## Y3AlO6 (space group #148), (21-31) surface plane
r²SCAN results
γ_surf: 1.29 J/m^2

## TbMgAlTe4 (space group #62), (201) surface plane
r2SCAN+rVV10 results
γ_surf: 0.56 J/m^2

## Ti5N2 (space group #15), (21-1) surface plane
r²SCAN results
γ_surf: 2.40 J/m^2

## GaN (space group #184), (41-50) surface plane
r²SCAN results
γ_surf: 1.11 J/m^2